First-principles data

We ran harmonic transition-state theory on RPBE//rev-vdW-DF2 on SiH<sub>2</sub>I<sub>2</sub>(ads) → SiH<sub>2</sub>I(ads) + I(ads) on Ti<sub>5</sub>Si<sub>3</sub>(0001) with mixed Si/Ti termination (remark: the program warned about an electronic state; it probably has a faster way to split) and found that its log10 of the backward rate constant in s⁻¹ (300 °C, per site at unit coverages) is -3.5 and its log10 of the reaction probability per collision from the gas (300 °C) is 0.0.

We ran harmonic transition-state theory on RPBE//rev-vdW-DF2 on the reaction Al(CH3CH(CH2)CH3)3* → Al(CH3CH(CH2)CH3)2* + CH3CH(CH2)CH3* on Al-terminated D023-ZrAl3(110) (remark: no saddle, as the path falls straight to the products; a reactant or product has no intact minimum) and found that its log10 of the backward rate constant in s⁻¹ (300 °C, per site at unit coverages) is 7.2.

When the reaction HCOOH* → CHOH* + O* on Mo(321) precovered with 9.0 CO per nm² (1.11 nm² cell) is calculated with harmonic transition-state theory on RPBE//rev-vdW-DF2 (remark: the layer rearranges into a higher form than its reference, and a lower one may exist; the layer has a lower arrangement that the search missed; the barrier may be too high, as the path starts above the reactants' lowest state; the search may have missed a lower arrangement of the layer), the log10 of the backward rate constant in s⁻¹ (300 °C, per site at unit coverages) is 10.3.

When the reaction H2* + Cl* → HCl* + H* on Al-terminated RuAl(100) precovered with 5.6 Cl per nm² (lateral cell area: 1.07 nm²) is calculated with harmonic transition-state theory on RPBE//rev-vdW-DF2 (remark: an adsorbed state may be short-lived; the search may have missed a lower arrangement of the layer), the log10 of the backward rate constant in s⁻¹ (300 °C, per site at unit coverages) is 8.0.

We ran harmonic transition-state theory on optB88-vdW//rev-vdW-DF2 on dissociation of adsorbed SiH<sub>2</sub>Cl<sub>2</sub> into adsorbed SiHCl<sub>2</sub> and adsorbed H on Ni-terminated δ-Ni<sub>2</sub>Si(100), axes ordered b < a < c, at a CO precoverage of 5.7 nm⁻² (lateral cell area: 1.05 nm²) (remark: the same calculation in rev-vdW-DF2 missed its lab check on clean surfaces' barriers; the layer rearranges into a higher form than its reference, and a lower one may exist) and found that its log10 of the backward rate constant in s⁻¹ (300 °C, per site at unit coverages) is 12.1 and its log10 of the reaction probability per collision from the gas (300 °C, if the layer doesn't block it) is 0.0.

When the elementary step Rh(CH<sub>2</sub>CHCH<sub>2</sub>)<sub>2</sub>(CH<sub>2</sub>CHCH)* + * → Rh(CH<sub>2</sub>CHCH<sub>2</sub>)<sub>2</sub>* + CH<sub>2</sub>CHCH* on Rh(100) is calculated with harmonic transition-state theory on rev-vdW-DF2 (remark: this method missed its lab check on barriers; the path may not begin at the reactant's pose), the log10 of the backward rate constant in s⁻¹ (300 °C, per site at unit coverages) is 8.2.

When the reaction H2* → 2 H* on Ru(0001) precovered with 2.9 PF3 per nm² (1.02 nm² cell) is calculated with harmonic transition-state theory on optB88-vdW//rev-vdW-DF2 (remark: the same calculation in rev-vdW-DF2 missed its lab check on clean surfaces' barriers), the log10 of the backward rate constant in s⁻¹ (300 °C, per site at unit coverages) is 8.5 and the log10 of the reaction probability per collision from the gas (300 °C, if the layer doesn't block it) is 0.0.

When the reaction Si2H6* → SiH3SiH2* + H* on Si-terminated tetragonal WSi2(112) precovered with 4.8 CH3 per nm² (1.24 nm² cell) is calculated with harmonic transition-state theory on RPBE//rev-vdW-DF2 (remark: the layer rearranges into a higher form than its reference, and a lower one may exist), the log10 of the backward rate constant in s⁻¹ (300 °C, per site at unit coverages) is 9.7.

We ran harmonic transition-state theory on optB88-vdW//rev-vdW-DF2 on NH<sub>3</sub>* + I* → NH<sub>2</sub>* + HI* on Al/Cu-terminated η2-CuAl(001) (b < c < a setting) (remark: the same calculation in rev-vdW-DF2 missed its lab check on barriers) and found that its log10 of the backward rate constant in s⁻¹ (300 °C, per site at unit coverages) is 9.1.

We ran harmonic transition-state theory on rev-vdW-DF2 on the reaction Ni(tmeda)Cl* + Al(CH3)3Cl* → Ni(tmeda)(CH3)Cl* + Al(CH3)2Cl* on Al-terminated Ni2Al3(10-11) (tmeda: tetramethylethylenediamine) (remark: this method missed its lab check on barriers; a bond is so stretched that an adsorbate may be little more than its pieces) and found that its log10 of the backward rate constant in s⁻¹ (300 °C, per site at unit coverages) is 3.4.

We ran harmonic transition-state theory on r2SCAN+rVV10//rev-vdW-DF2 on the reaction Mo(NH3)P(PF3)* → MoP(PF3)* + NH3* on Mo/N-terminated β-Mo2N(001) (remark: the same calculation in rev-vdW-DF2 missed its lab check on barriers; the program warned about an electronic state) and found that its log10 of the backward rate constant in s⁻¹ (300 °C, per site at unit coverages) is 8.1.

When the reaction AlCpI2* → AlI2* + (Cp)* on Al-terminated NiAl(100) is calculated with harmonic transition-state theory on optB88-vdW//rev-vdW-DF2 (remark: the same calculation in rev-vdW-DF2 missed its lab check on barriers; an adsorbate has partly split), the log10 of the backward rate constant in s⁻¹ (300 °C, per site at unit coverages) is 6.1.

We ran harmonic transition-state theory on RPBE//rev-vdW-DF2 on the loss of one H atom from adsorbed SiH(CH<sub>3</sub>)<sub>3</sub> to the Ni(111) surface, leaving Si(CH<sub>3</sub>)<sub>3</sub>* and H* (remark: the path may rise further; it probably has a faster way to split; only an estimate, as no saddle converged) and found that its log10 of the backward rate constant in s⁻¹ (300 °C, per site at unit coverages) is 4.2 and its log10 of the reaction probability per collision from the gas (300 °C) is -9.7.

We ran harmonic transition-state theory on rev-vdW-DF2 on the reaction Ir(cyclo[C(CH2CH2)CHCHCHCH])(chd)* → Ir(chd)* + cyclo[C(CH2CH2)CHCHCHCH]* on Ir(100) (chd: 1,3-cyclohexadiene) (remark: this method missed its lab check on barriers) and found that its log10 of the backward rate constant in s⁻¹ (300 °C, per site at unit coverages) is 1.2.

When the loss of one I atom from adsorbed Al(CH<sub>3</sub>)I to the Cu(111) surface, leaving Al(CH<sub>3</sub>)* and I* is calculated with harmonic transition-state theory on r2SCAN+rVV10//rev-vdW-DF2 (remark: the same calculation in rev-vdW-DF2 missed its lab check on barriers), the log10 of the backward rate constant in s⁻¹ (300 °C, per site at unit coverages) is 10.9.

We ran harmonic transition-state theory on r2SCAN+rVV10//rev-vdW-DF2 on the reaction Ru(dmbd)* → Ru(CH3C(CH)C(CH2)CH3)* + H* on Ru/Si-terminated CsCl-type RuSi(110) precovered with 14.4 Si per nm² (0.97 nm² cell, dmbd: 2,3-dimethylbutadiene) (remark: the same calculation in rev-vdW-DF2 missed its lab check on clean surfaces' barriers; the surface itself rearranges; an adsorbed state may be short-lived; the barrier may be too high, as the path starts above the reactants' lowest state; the layer rearranges into a higher form than its reference, and a lower one may exist; the barrier may be too low, as DFT didn't follow the whole path) and found that its log10 of the backward rate constant in s⁻¹ (300 °C, per site at unit coverages) is 0.7.